Simulation summary

Task: estimate the r²SCAN with semicore states result for an O atom (bonded to 1 In and 3 Zn at 1.96 to 2.13 Å) in a-InGaZnO₄ (cooling rate 3 K/ps) (defect-free, melt-quenched sample 7) (remark: such values missed their lab check; a learned potential made the glass).
Answer: quadrupole coupling C_Q of ¹⁷O -2.12 MHz

Q: What does r²SCAN+rVV10 give for a surface Si atom (bonded to 3 N, and to N of the adsorbate; 1.4 Å below the adsorbate-free surface's top heavy atom) beside intact adsorbed BuNH2 on amorphous Si3N4 with 4.3 NH2 and 4.3 NH per nm² (coverage 0.86 per nm²) (remark: one small patch, and a learned potential made the glass; the surface is metastable, as it has a lower form; a bond of the surface opens)?
A: The shortest bond length Si-N is 1.69 Å, the longest bond length Si-N is 1.71 Å and the bond length Si-N (to the adsorbate) is 1.89 Å.

Task: estimate the DFT (PBEsol) result for a coherent, periodic (111) multilayer of perovskite-phase SrTiO₃ and BaTiO₃ (layers 1 and 3 cation planes thick, unstressed R3m cell, pseudo-cubic axes ordered a ≤ b ≤ c) (remark: the same calculation in PBEsol on the r2SCAN+rVV10 structure missed its lab check).
Answer: optical permittivity along a 6.07, optical permittivity along b 6.07 and optical permittivity along c 6.08

Q: What does transition-state theory with Eckart tunneling on ωB97M-V//ωB97X-D3(BJ) give for the gas-phase reaction WF6 + SiH(OSiH3)3 → W(Si(OSiH3)3)F5 + HF (second reactant: a molecular model of a hydride; surface modeled: silica) (remark: not checked against measurements)?
A: The log10 of the reaction probability per collision (100 °C, high-pressure limit) is -34.7, the log10 of the reaction probability per collision (200 °C, high-pressure limit) is -28.6, the log10 of the reaction probability per collision (300 °C, high-pressure limit) is -24.5 and the log10 of the reaction probability per collision (400 °C, high-pressure limit) is -21.6.

Task: estimate the ωB97M-V//ωB97X-D3(BJ) result for gaseous Pd(hfac)2⁻ (anion of: bis(hexafluoroacetylacetonato)palladium).
Answer: ground-state spin multiplicity 2

Task: estimate the PBEsol on HSE06 geometries result for Co on Si's site in 4H-SiC [P63mc] (4H polytype, charge 0, spin 1/2, on the hexagonal site of Si, about Cs symmetry, nucleus: C with 3 Si at 1.87 to 1.89 Å and 1 Co at 1.93 Å, 1.93 Å from the atom with the most spin, mean of 2 alike) (remark: may be spin-contaminated).
Answer: isotropic ¹³C hyperfine coupling a -4.32 MHz, axial ¹³C hyperfine coupling b (A∥ = a + 2b) -2.54 MHz and net spin on the atom (in its Voronoi cell) 0.015 electrons

Task: estimate the rev-vdW-DF2 result for Al(CH₃)₃ on the Al/Sc-terminated (111) surface of Al₃Sc at an initial Cl coverage of 8.6 atoms nm⁻² (slab cell with a surface area of 1.16 nm²).
Answer: longest Al-C bond length within the adsorbate 1.98 Å

Q: What does PBEsol ΔSCF on r²SCAN+rVV10 geometries give for a surface Ru atom (bonded to H, 6 Al and 4 Ru; level with the adsorbate-free surface's top heavy atom; one of 2 alike) beside reacted SiH3(NMe2) (split into C2H7NSi (on Al and Ru) and 2 × H (on Ru)) on bare RuAl(110) surface (adsorbed at a surface density of 1.00 × 10¹⁴ per cm²) (remark: its lab check passed, but had no case like this; other products may be lower)?
A: The core-level Ru 3d5/2 binding-energy shift (relative to the substrate's own line) is -0.03 eV.

Q: What does binary-encounter-Bethe (BEB) theory on Hartree-Fock orbitals with an ωB97M-V threshold give for gaseous InMe2(vinyl) (name: dimethyl(vinyl)indium) (remark: not checked against measurements)?
A: The total electron-impact ionization cross section at 70 eV is 15.2 Å², the total electron-impact ionization cross section at 100 eV is 14.8 Å², the total electron-impact ionization cross section at 200 eV is 11.8 Å², the total electron-impact ionization cross section at 500 eV is 7.01 Å² and the total electron-impact ionization cross section at 1000 eV is 4.29 Å².

Task: estimate the harmonic transition-state theory on RPBE//rev-vdW-DF2 result for the reaction AlCpI* → AlI* + (Cp)* on Al-terminated θ-CuAl2(001).
Answer: log10 of the forward rate constant in s⁻¹ (200 °C) 6.9, log10 of the forward rate constant in s⁻¹ (300 °C) 7.5, log10 of the forward rate constant in s⁻¹ (400 °C) 8.0 and log10 of the backward rate constant in s⁻¹ (300 °C, per site at unit coverages) 8.5

Q: What does RPBE//rev-vdW-DF2 give for the reaction Mo(NH2)(OH)* → Mo(NH)(OH)* + H* on Mo/N-terminated β-Mo2N(001) (remark: the program warned about an electronic state)?
A: The activation barrier from the adsorbed reactant is 1.22 eV.

Task: estimate the rev-vdW-DF2 result for SiC adsorbed on Si-terminated C54-TiSi2(111) (remark: this method missed its lab check).
Answer: formation energy (against CH4(g), SiH4(g) and H2(g)) 0.97 eV

Q: What does HISS give for oxygen vacancy with 2 incorporated fluorine atoms near the interface of amorphous HfO₂ on amorphous SiO₂ (in the amorphous HfO₂, 1.2 Å away from interface 1) (remark: one site in one model; includes a wider rearrangement of the stack; not checked against measurements)?
A: The binding energy (positive if bound) relative to 2 free F atoms (charge 0 before and after) is 12.25 eV and the binding energy (positive if bound) relative to 2 free F atoms (Fermi level at the CBM of amorphous HfO2) is 12.25 eV.

Q: What does a collision-limit estimate on ωB97M(2)//PBE0-D3(BJ) give for the gas-phase reaction [Ca(NEt2)2]2 → 2 Ca(NEt2)2 (remark: not checked against measurements)?
A: The log10 of an upper bound on the high-pressure rate constant in s⁻¹ (200 °C) is -4.5, the log10 of an upper bound on the high-pressure rate constant in s⁻¹ (300 °C) is -0.1 and the log10 of an upper bound on the high-pressure rate constant in s⁻¹ (400 °C) is 3.0.

Q: What does DD-r²SCAN give for the Fe_In defect in bixbyite indium oxide (6-coordinate In site, mean In–O bond length 2.19 Å, spin-only moments 4 μB (charge +1) and 5 μB (charge 0))?
A: The mass-weighted displacement ΔQ between the charge states (+1/0) is 2.12 amu^½ Å and the largest displacement of an atom between the charge states (+1/0) is 0.14 Å.

Q: What does harmonic transition-state theory on rev-vdW-DF2 give for CH₂OH* → HCHO* + H* on Co(0001) (remark: this method missed its lab check on barriers)?
A: The log10 of the forward rate constant in s⁻¹ (200 °C) is 8.2, the log10 of the forward rate constant in s⁻¹ (300 °C) is 9.0, the log10 of the forward rate constant in s⁻¹ (400 °C) is 9.7 and the log10 of the backward rate constant in s⁻¹ (300 °C, per site at unit coverages) is 4.0.

Q: What does r²SCAN+rVV10 give for a vacuum-separated Hf₀.₅Zr₀.₅O₂ (001) slab containing 6 cation layers and constructed from the monoclinic structure (space group P21/c) (layered Hf/Zr ordering, 4 adsorbed H₂O per face, 27 Å² surface cell) (remark: not checked against measurements; some molecules are loosely bound and turn easily; sensitive to the arrangement of H)?
A: The mean bond length of O bound to 2 cations (at the face with the higher vacuum level) is 2.03 Å, the mean Bader charge of O bound to 2 cations (at the face with the higher vacuum level) is -1.28 e, the mean bond length of O bound to 3 cations (at the face with the higher vacuum level) is 2.10 Å, the mean Bader charge of O bound to 3 cations (at the face with the higher vacuum level) is -1.31 e, the mean bond length of OH bound to 2 cations (at the face with the higher vacuum level) is 2.18 Å and the mean Bader charge of OH bound to 2 cations (at the face with the higher vacuum level) is -0.69 e.

Task: estimate the optB88-vdW//r²SCAN+rVV10 result for methylsilane adsorbed on dehydrated amorphous SiO₂ with 1.4 free OH groups per nm² and strained, exposed Si atoms (in-plane cell area 1.45 nm²) (remark: not checked against measurements; one patch of a glass that a learned potential made; the slab has a lower form).
Answer: molecular adsorption energy (negative if bound) -0.55 eV

Task: estimate the r²SCAN+rVV10 result for layered hexagonal (held flat) GaN with Zn on 12.5% of the cation sites and Ti on 12.5% of the cation sites (stress-free, one quasi-random Ga36Zn6Ti6N48 cell).
Answer: effective coordination number of N 3.7 and mean bond length of N 1.959 Å

Task: estimate the r²SCAN+rVV10 result for an inhibitor layer of butylphosphonic acid (bound by BuPO3H2 + OH* → PC4H10O3* + H2O) on a-WO₃ surface (4.1 OH nm⁻²) representing the native oxide of tungsten (in-plane cell area 1.46 nm²) (remark: this method missed its lab check on layers' densities and losses; one more molecule would fit; one patch of a glass that a learned potential made).
Answer: reaction energy per added molecule (from 0.7 to 1.4 per nm²) -1.08 eV and reaction energy per added molecule (from 1.4 to 2 per nm²) -0.55 eV

Q: What does B2GP-PLYP-D3(BJ)//ωB97X-D3(BJ) give for the gas-phase dissociative ionization e⁻ + LaH(NHMe)2 → LaH(NHMe) + NHMe⁺ (rearranged) + 2 e⁻ (remark: not checked against measurements)?
A: The thermochemical threshold energy at 0 K is 9.72 eV.

Q: What does a collision-limit estimate on ωB97M-V//PBE0-D3(BJ) give for the gas-phase reaction TaCl(NMe2)4 → TaCl(NMe2)3 + NMe2 (remark: not checked against measurements)?
A: The log10 of an upper bound on the high-pressure rate constant in s⁻¹ (200 °C) is -11.5, the log10 of an upper bound on the high-pressure rate constant in s⁻¹ (300 °C) is -6.0 and the log10 of an upper bound on the high-pressure rate constant in s⁻¹ (400 °C) is -2.2.

Q: What does RPBE give for the Ga_Si defect in B31 nickel monosilicide (remark: not checked against measurements)?
A: The lowest principal value of the elastic dipole (positive if it expands the crystal) is 1.8 eV, the middle principal value of the elastic dipole (positive if it expands the crystal) is 2.7 eV and the highest principal value of the elastic dipole (positive if it expands the crystal) is 3.7 eV.

Task: estimate the scalar-relativistic ωB97M-V result for the isolated neutral Sr–Pt diatomic system (lowest-lying state found, central collision (b = 0), energy in the centre-of-mass frame) (remark: not checked against measurements; lacks spin-orbit coupling, which matters here).
Answer: distance of closest approach (at 1 eV) 1.873 Å, distance of closest approach (at 3 eV) 1.794 Å, distance of closest approach (at 10 eV) 1.634 Å, distance of closest approach (at 30 eV) 1.433 Å and distance of closest approach (at 100 eV) 1.182 Å